Calculations on NpBaCl$_{6}$ (R$\bar{3}$) with r2SCAN+rVV10 yield a DOS effective mass m$_{d}$* of the conduction band of 10 mₑ, an electron effective density of states (Nc) at 300 K of 8.2e+20 cm^-3, a spacing of the two lowest conduction bands in the spin channel of the CBM of 0.00 eV, an energy distance to the bottom of the conduction band of opposite spin of 0.51 eV, an effective mass of holes of 20 mₑ and a DOS effective mass m*$_{DOS}$ (holes) of 13 mₑ.
Calculations on Co$_{2}$ScB$_{4}$ (Immm) with DFT-r2SCAN yield a reflectance at 450 nm of 48 %, a reflectance at 550 nm of 52 %, a reflectance at 633 nm of 51 % and a reflectance at 650 nm of 51 %.
Calculations on ordered Ba$_{0.5}$Sr$_{0.5}$AgTeF (P4mm) with DFT-HSE06 yield a theoretical minimum direct energy gap of 2.29 eV, a theoretical band-gap energy (incl. SOC) of 2.04 eV and a theoretical min. direct gap (incl. SOC) of 2.04 eV.
With r2SCAN+rVV10, we obtain for the 121Sb Mössbauer spectrum of C$_{8}$H$_{9}$F$_{8}$N$_{4}$NiSb (P4/nmm) a Sb Mössbauer shift δ (w.r.t. InSb) of 9.86 mm/s, a Sb Mössbauer quadrupole coupling constant e²qQ of 1.82 mm/s, a V$_{zz}$(Sb) of -4.15 ×10²¹ V/m² and an EFG asymmetry parameter η at the Sb site of 0.00.
With r2SCAN+rVV10, we obtain for HfNp$_{2}$Tl$_{2}$S$_{6}$ (C2/m) an absolute value of the spin moment μ$_{S}$ at the Np site (SOC included) of 3.41 μ_B.
With r2SCAN+rVV10 shifted to the HSE06 gap, we obtain for ordered Mg$_{0.2}$Cd$_{0.8}$Se (R3m) a refractive index at 589 nm (E ⊥ c) of 2.65 and a refractive index along the c axis at 589 nm of 2.66.
Calculations on GaNi$_{5}$Te$_{2}$ (I4/mmm) with r2SCAN+rVV10 yield a net spin moment of 0.0 Bohr magnetons per atom.
Calculations on PuBi$_{2}$Tl$_{3}$Se$_{6}$ (C2/m) with r2SCAN+rVV10 shifted to the HSE06 gap yield a refractive index extrapolated to infinite wavelength of 3.27, a high-frequency relative permittivity of 10.7, a refractive index at 589 nm of 3.85, a birefringence in the long-wavelength limit of 0.027, a Δn at 589 nm of 0.063 and an E$_{onset}$ (direct absorption, α = 1/μm) of 2.02 eV.
With DFT-r2SCAN, we obtain for Ni2Pd9Bi (P4/mmm) a N(E$_{F}$) including spin-orbit coupling of 0.88 per eV per atom.
With DFT-r2SCAN, we obtain for Cu2Au2Sn (P4/mbm) an atomic volume of 17 Å³ per atom.
With DFT-r2SCAN, we obtain for Ag$_{2}$Mg$_{3}$Sr (P6/mmm) a bare Drude plasma energy of 5.08 eV, a smallest eigenvalue of the unscreened plasma frequency tensor of 4.31 eV, a lowest plasmon energy of 8.85 eV, a plasmonic figure of merit −ε′/ε″ at 633 nm of 1.6, an absorptance averaged over the solar spectrum in the opaque limit of 19 % and a daylight transmittance of a 10 nm film of 39 %.
With r2SCAN+U, we obtain for Pd$_{3}$CoCs$_{2}$F$_{12}$ (P$\bar{1}$) a VB effective density of states at 300 K of 3.6e+20 cm^-3, an energy separation to the next valence band of the same spin of 0.20 eV and an absolute energy difference between the majority- and minority-spin VBMs of 0.01 eV.
Calculations on PbBa$_{2}$AsP (P2$_{1}$/m) with r2SCAN+rVV10 yield a Ba 5p orbital occupancy per atom of 6.0, a band center ε_5p − E$_{VBM}$ of occupied Ba states of -13.55 eV, a Pb 6s orbital occupancy per atom of 1.8, a band center ε_6s − E$_{VBM}$ of occupied Pb states of -8.21 eV, a Pb 6p orbital occupancy per atom of 2.3 and an As 4s orbital occupancy per atom of 1.8.
Calculations on Pd$_{3}$AgNa$_{4}$O$_{8}$ (C2/m) with r2SCAN shifted to the HSE06 gap yield a refractive index for 589 nm light polarised at an angle of 22° to the a-axis of 2.33, a principal index of refraction at λ = 589 nm with vibration direction 55° from c of 3.16 and a refractive index at 589 nm in a direction 32° from the b axis of 4.17.
With DFT-r2SCAN, we obtain for CoMnNbTi (F$\bar{4}$3m) a net spin moment of 0.3 Bohr magnetons per atom.
Calculations on Zr4CoCuAs2 (Pm) with DFT-r2SCAN yield a D(E$_{F}$) of 0.59 per eV per atom.
With DFT-r2SCAN, we obtain for YHf2ZrN4 (Imma) an Y 4d projected DOS at the Fermi level (states/eV per Y atom) of 0.30, a Hf 5d projected DOS at the Fermi level (states/eV per Hf atom) of 0.33, a Zr 4d projected DOS at the Fermi level (states/eV per Zr atom) of 0.62 and a N 2p projected DOS at the Fermi level (states/eV per N atom) of 0.084.
Calculations on La3Au3Al (C2/m) with DFT-r2SCAN yield a D(E$_{F}$) of 0.83 per eV per atom.
Calculations on AuY$_{6}$Te$_{3}$Se$_{2}$ (C2/m) with r2SCAN+rVV10 yield an Y 4d orbital occupancy per atom of 2.2, a centre of gravity of the occupied Y 4d states with respect to the Fermi energy of -3.10 eV, an Au 5d orbital occupancy per atom of 9.4, a centre of gravity of the occupied Au 5d states with respect to the Fermi energy of -5.40 eV, a Te 5s orbital occupancy per atom of 1.6 and a centre of gravity of the occupied Te 5s states with respect to the Fermi energy of -12.65 eV.
With r2SCAN+rVV10 shifted to the HSE06 gap, we obtain for TiRb$_{2}$At$_{6}$ (Fm$\bar{3}$m) a linear absorption coefficient (direct transitions, 589 nm) of 55 per μm and an ideal solar cell efficiency for a 0.5 μm thick absorber with direct absorption only of 29.4 %.
With r2SCAN+rVV10 shifted to the HSE06 gap, we obtain for C$_{20}$H$_{39}$N$_{5}$O$_{7}$ (P1) a principal index of refraction at λ = 589 nm with vibration direction 28° from c of 1.58, a refractive index for 589 nm light polarised at an angle of 40° to the a-axis of 1.61 and a refractive index at 589 nm in a direction 33° from the b axis of 1.67.
With r2SCAN + SOC, we obtain for Sr$_{6}$BiAlB$_{6}$O$_{18}$ (R$\bar{3}$) a spin splitting ΔE$_{VB}$ of 0.00 meV, a coefficient α of the SOC-induced valence-band spin splitting of 0.00 eV Å, a magnitude of the conduction-band spin splitting of 0.00 meV and a conduction band spin splitting parameter α$_{c}$ of 0.00 eV Å.
With DFT-r2SCAN, we obtain for Zn$_{3}$Pd$_{5}$ (Pbam) an interband ε$_{2}$ at 0.5 eV of 83, an interband ε$_{2}$ at 0.75 eV of 53, an interband ε$_{2}$ at 1 eV of 49, an interband ε$_{2}$ at 1.25 eV of 46, an interband ε$_{2}$ at 1.5 eV of 33 and an interband ε$_{2}$ at 2 eV of 18.
Calculations on CuZr$_{2}$Si (P2$_{1}$/m) with DFT-r2SCAN yield an elastic stiffness constant C$_{44}$ of 107 GPa, an elastic stiffness constant C$_{55}$ of 68.1 GPa, an elastic stiffness constant C$_{66}$ of 84.8 GPa, an elastic stiffness constant C$_{15}$ of 5.3 GPa, an elastic stiffness constant C$_{25}$ of -13.5 GPa and an elastic stiffness constant C$_{35}$ of 22.7 GPa.
Calculations on Cd$_{2}$CaRb$_{3}$F$_{9}$ (P$\bar{3}$m1) with DFT-r2SCAN yield a DOS effective mass m$_{d}$* of the conduction band of 0.53 mₑ, an electron effective density of states (Nc) at 300 K of 9.7e+18 cm^-3, an E$_{CB2}$ − E$_{CB1}$ of 2.65 eV, an effective mass of holes of 2.5 mₑ, a DOS effective mass m*$_{DOS}$ (holes) of 11 mₑ and a VB effective density of states at 300 K of 9.7e+20 cm^-3.
With DFT-r2SCAN, we obtain for Pt$_{5}$Sc$_{4}$Sr (P4/mmm) an elastic stiffness constant C$_{11}$ of 166 GPa, an elastic stiffness constant C$_{12}$ of 96.9 GPa, an elastic stiffness constant C$_{13}$ of 87.8 GPa, an elastic stiffness constant C$_{33}$ of 210 GPa, an elastic stiffness constant C$_{44}$ of 41.3 GPa and an elastic stiffness constant C$_{66}$ of 52.8 GPa.
Calculations on C15H10ClNO2 (P-1) with r2SCAN + SOC yield a spin splitting ΔE$_{VB}$ of 0.00 meV, a coefficient α of the SOC-induced valence-band spin splitting of 0.00 eV Å, a magnitude of the conduction-band spin splitting of 0.00 meV and a conduction band spin splitting parameter α$_{c}$ of 0.00 eV Å.
Calculations on Th3P4-type Pa$_{3}$As$_{4}$ with DFT-r2SCAN yield a ħω_p of 1.30 eV, a square root of the mean-square Fermi velocity of 1.05 ×10⁵ m/s, a resistivity–mean free path product (ρλ) of 35.5 ×10⁻¹⁶ Ω m² and a current spin polarisation P of 42 %.
With DFT-r2SCAN, we obtain for Ag$_{2}$Sr$_{2}$Ba (P4/mbm) a wavelength at the reflectance minimum of 680 nm and a reflectivity at the dip of 59 %.
With DFT-r2SCAN, we obtain for Ca$_{2}$SrGe$_{6}$ (P6/mmm) a first-neighbor distance r(Ge–Ge) of 2.49 Å, a minimum Ca–Ge interatomic distance of 3.32 Å and a minimum Sr–Ge interatomic distance of 3.35 Å.
Calculations on Co$_{3}$VHf$_{2}$ (R$\bar{3}$m) with DFT-r2SCAN yield a minimum V–Co interatomic distance of 2.38 Å and a minimum Hf–Co interatomic distance of 2.75 Å.
With r2SCAN+rVV10 shifted to the HSE06 gap, we obtain for C$_{2}$H$_{2}$ClN$_{3}$ (Pca2$_{1}$) a refractive index extrapolated to infinite wavelength of 1.72, a high-frequency relative permittivity of 2.96, a refractive index at 589 nm of 1.74, a birefringence in the long-wavelength limit of 0.284, a Δn at 589 nm of 0.302 and a constringence of 43.